Computed values

When a vacancy of Al in alpha-Al2O3 [R-3c] (net spin 2 μB at charge +1 and 3 μB at charge 0, in a metastable form at charge 0) is calculated with HISS + one-dimensional multiphonon theory with HSE06 coupling (remark: a lower electronic state was found; the carrier changes its orbital on the way; one vibration describes it poorly; from an extrapolated curve; other routes probably dominate; such values missed their lab check badly, and real capture can be far faster), the direct multiphonon electron capture cross-section at 300 K, charge state +1 is 5.1e-16 cm². When the elementary step CH$_3$CH* + * → CH$_3$C* + H* on Al$_3$Ta(110) with Al termination is calculated with optB88-vdW//rev-vdW-DF2 (remark: the same calculation in rev-vdW-DF2 missed its lab check), the activation energy from the adsorbed reactant is 0.93 eV. When an O atom (bonded to 1 In and 2 Ga; 3.07 Å from the defect) at interstitial H (charge -1; as a hydroxyl; nearest metals In at 2.6 Å, Ga at 2.6 Å, In at 2.8 Å, In at 2.8 Å and In at 3.1 Å) in a-In-Ga-O (cation ratio In:Ga = 3:1) is calculated with HSE06 on r2SCAN geometries (remark: such values missed their lab check; a learned potential made the glass; it may ionize in a larger cell; metals trap two of the electrons, and in HSE06 such forms are almost never as stable as charge +1; includes a lasting rearrangement of the glass), the ¹⁷O quadrupole coupling C_Q (eQV_zz/h) is 5.24 MHz. We ran transition-state theory on rev-vdW-DF2//r2SCAN+rVV10 on the etch step (*Si)SiH2Cl + HF(g) + H2O(g) → *SiH + H2O(g) + SiH2ClF(g) (HF breaking the last Si-Si back bond, with H2O as the proton's relay) on Si(111) with a single hydrogen atom chemisorbed on each first-layer silicon atom (in-plane cell area of 1.15 nm²) (remark: r2SCAN+rVV10 missed its lab check on barriers) and found that its log10 of the rate constant in s⁻¹ for reaction from the adsorbed state at 25 °C is -8.1, its log10 of the rate constant in s⁻¹ for reaction from the adsorbed state at 250 °C is -0.3 and its log10 of the rate constant in s⁻¹ for reaction from the adsorbed state at 600 °C is 3.7. When C2 on Al/Sc-terminated Al$_3$Sc(111) is calculated with rev-vdW-DF2 (remark: this method missed its lab check; the surface itself rearranges), the reaction energy of formation from gaseous CH$_4$ and gaseous H$_2$ is 3.18 eV. When GaN (wurtzite), Ca content 16.7% and Ti content 16.7% of cation sites ((0001) epitaxial film, -2% biaxial strain, alloy modeled by one Ga$_{32}$Ca$_8$Ti$_8$N$_{48}$ SQS) is calculated with r2SCAN+rVV10, the cell volume normalized per cation site is 24.17 Å^3, the c/a axial ratio is 1.651, the ū (cell-averaged internal parameter) is 0.3757 and the average in-plane stress (positive = tensile, negative = compressive) is -6.1 GPa. We ran HSE06 on r2SCAN geometries on an O atom (bonded to 2 In and 2 Zn; 3.12 Å from the defect) at interstitial H (charge -1; as a hydroxyl; nearest metals In at 2.5 Å, Zn at 2.6 Å, In at 2.8 Å, Zn at 2.8 Å and Zn at 2.8 Å) in low-density a-InGaZnO$_4$ model with ρ = 4.75 g·cm⁻³ (remark: such values missed their lab check; a learned potential made the glass; metals trap two of the electrons, and in HSE06 such forms are almost never as stable as charge +1; includes a lasting rearrangement of the glass) and found that its ¹⁷O quadrupole coupling C_Q (eQV_zz/h) is 2.65 MHz. We ran r2SCAN + SOC + Boltzmann transport with a constant mean free path on LiYCu$_2$P$_2$ [P$\bar{3}$m1, no. 164] (after r2SCAN structural relaxation) (remark: the same calculation in r2SCAN missed its lab check) and found that its apparent carrier concentration from the magnitude of the mean Hall coefficient at 295 K is 0.350 ×10²² cm⁻³ and its μ$_H$(295 K) per nm of mean free path is 1.97 cm2/V·s. When the band of the bend of NH bonded to two Si (one mode per cell) at the reacting site after the step N-H* + SiMe3Cl → N-SiMe3* + HCl on β-Si$_3$N$_4$(0001) surface terminated with 6.0 NH$_2$ and 6.0 NH per nm² (simulation cell of 1.5 nm²) is calculated with GGA-PBEsol (remark: such values missed their lab check in r2SCAN+rVV10; the product may have lower forms), the ω$_{harm}$ is 1240 cm-1. We ran PBE0-D3(BJ)/SMD//B3LYP-D4 with 12 explicit outer waters on the aqueous equilibrium [TaO(OH)3(H2O)2] + CH4N2O ⇌ [Ta(CH4N2O)(OH)5] + H2O (ligand, in any protonation state: urea) (remark: not checked against measurements, and ωB97M-V/SMD's mean absolute error on binding constants is 1.8 log units) and found that its base-10 logarithm of the equilibrium constant at 25 °C is 1.2. We ran r2SCAN on r2SCAN+rVV10 geometries on an isolated slab with 8 metal-atom layers built from bulk ferroelectric Pca21 ZrO$_2$ in the (011) orientation (polar axis along c, each face with 1 × (2 N substituted for 3 O) per 38 Å² surface cell) (remark: not checked against measurements; includes the effect of the field from its faces' net charge; it may have no barrier to the lower form; only metastable) and found that its area-normalized excess energy ΔE/2A (average of both faces, relative to the crystal and free NH$_3$ and H$_2$O at 0 K) is 3.491 J m⁻² and its relative energy ΔE with the bulk m-phase (P21/c) and isolated NH$_3$ and H$_2$O at 0 K as reference states is 1080.5 meV per cation. When SiHCl$_3$ adsorbed on hydroxylated wurtzite ZnO(10$\bar{1}$0), with 3.0 terminal OH, 3.0 bridging OH and 3.0 H$_2$O per nm² (adsorbed without dissociation, 0.75/nm²) is calculated with RPBE-D3//r2SCAN+rVV10 (remark: not checked against measurements; at best metastable, as a reacted form is lower in r2SCAN+rVV10; a bond of the surface opens), the binding energy to the surface (negative if bound) is -0.67 eV. When an I atom (in ISi; bonded to Si) of reacted SiI4 (split into ISi (on Ru) and 3 × I (on Ru)) on clean (110) surface of RuAl (1.00 nm⁻² coverage) is calculated with PBEsol ΔSCF on r2SCAN+rVV10 geometries (remark: its lab check passed, but had no case like this; other products may be lower; a charge-transfer final state, so the main line may lie higher), the I 3d5/2 XPS peak position on a Fermi-referenced binding-energy scale calibrated with one measured line is 619.66 eV. When the reaction [CH3O3S]* + HfCl4 → Cl* + [CH3O3S]HfCl3 at a full inhibitor layer of methanesulfonic acid (bound by MeSO3H + OH* → CH3SO3* + H2O; 3.4 per nm²) on amorphous SiO$_2$ surface with an OH density of 4.1 nm⁻² (at a gas pressure of 10 Pa, in a 1.45 nm² simulation cell) is calculated with transition-state theory on HSE06-D3(BJ)//r2SCAN+rVV10 (remark: not checked against measurements; one patch of a glass that a learned potential made; the slab has a lower form; with estimated vibrations), the activation energy of the reaction from the adsorbed state, from the local Arrhenius slope at 250 °C is 1.35 eV, the log k (base 10, k in s⁻¹) for the surface reaction from the adsorbed state at 250 °C is 0.1, the log k$_b$ (base 10, backward reaction, s⁻¹) at 250 °C is 4.4, the E$_a$ for desorption of the gaseous product (Arrhenius, 250 °C) is 1.38 eV, the log10 of the desorption rate constant of the gaseous product in s⁻¹ at 250 °C is 7.0 and the log10 of the reaction probability at 250 °C is -5.6. We ran RPBE//rev-vdW-DF2 on HCOO on W(110) (remark: the same calculation in rev-vdW-DF2 missed its lab check) and found that its formation energy referenced to gas-phase H$_2$O, CH$_4$ and H$_2$ is 0.98 eV. When the reaction HCOOH* → COOH* + H* on Ru(0001) precovered with 1.3 (EtCp) per nm² (1.59 nm² cell) is calculated with r2SCAN+rVV10//rev-vdW-DF2 (remark: the same calculation in rev-vdW-DF2 missed its lab check on clean surfaces' barriers; the clean surface's cell may differ in width; the top lies below the separated reactants or products), the ΔΔE_TS (covered − clean, each vs. gas phase) is 0.02 eV. We ran rev-vdW-DF2 on a Co adatom on bare MgO(100) (remark: the same calculation in r2SCAN+rVV10 missed its lab check on barriers) and found that its hopping barrier along the easiest diffusion direction is 0.541 eV. When the gas-phase dissociation WCp(NO) → WCp + NO is calculated with B2GP-PLYP-D3(BJ)//ωB97X-D3(BJ) (remark: not checked against measurements; a ground state's spin is unsure; a structure keeps a stray imaginary mode), the bond dissociation energy at 0 K is 3.68 eV. We ran GGA-PBEsol on Pca2₁ HfO$_2$ with 3.12% Ba on cation sites, compensated by vacancies on 1.56% of O sites (one Hf$_{31}$BaO$_{63}$ quasi-random supercell as a single-domain (111) film, equibiaxial strain of -1%, Voigt axes set with 1 on the long axis and 3 on the polarization vector counted from the fluorite structure) (remark: not checked against measurements) and found that its C11 is 394 GPa, its C22 is 368 GPa, its C33 is 365 GPa, its C23 is 123 GPa, its C13 is 123 GPa and its C12 is 153 GPa. We ran RPBE + transition-state theory with r2SCAN vibrations on a vacant Hf site in HfAl [Cmcm, no. 63] (remark: the same calculation in r2SCAN missed its lab check on diffusion in compounds) and found that its base-10 logarithm of the c-axis defect diffusivity in cm²/s at 300 °C is -16.6. When a vacant Hf site in m-HfO$_2$ (total magnetic moment 1 μB for q = +1 and 0 μB for q = 0) is calculated with HSE06 hybrid DFT (remark: the same atoms are lower as another defect; from an extrapolated curve; such values missed their lab check), the Franck–Condon shift d$_{FC}$ in charge state +1, from the geometry of charge state 0 is 1.11 eV and the Huang–Rhys factor S for relaxation in charge state +1 from the geometry of charge state 0 is 33. When gaseous (CH2SiH2)2 (name: 1,3-disilacyclobutane) is calculated with binary-encounter-Bethe (BEB) theory on Hartree-Fock orbitals with an ωB97M-V threshold (remark: not checked against measurements), the Maxwellian electron-impact ionization rate coefficient at T$_e$ = 2 eV is 3.1e-16 m³/s, the Maxwellian electron-impact ionization rate coefficient at T$_e$ = 3 eV is 2.7e-15 m³/s, the Maxwellian electron-impact ionization rate coefficient at T$_e$ = 5 eV is 1.8e-14 m³/s and the Maxwellian electron-impact ionization rate coefficient at T$_e$ = 10 eV is 9.5e-14 m³/s. When the etch step (*C)3SiH + OH(g) → (*C)3Si• + H2O(g) (OH• taking H) on 4H-SiC(0001) slab whose top-layer Si atoms are each capped with a single H (in-plane cell area of 0.98 nm²) is calculated with HSE06-D3(BJ)//r2SCAN+rVV10 with a ωB97M-V cluster correction (remark: not checked against measurements; on the hexagonally stacked one of this polytype's two terraces), the reaction energy ΔE$_r$ (free reactants → free products) is -1.14 eV, the relative energy of the adsorbed product state (separated reactants = 0) is -1.26 eV and the desorption energy E$_{des}$ of the volatile product is 0.12 eV. We ran r2SCAN-D4//ωB97X-D3(BJ) on the gas-phase ligand exchange Mo(CH2CHCH2)Cp(CO)2 + Al(CH3)3 → Mo(CH2CHCH2)(CH3)(CO)2 + Al(CH3)2Cp (remark: not checked against measurements) and found that its enthalpy change at 298 K from the separated reactants to the singlet activated complex of step 1 of 2 is 136.5 kJ mol⁻¹.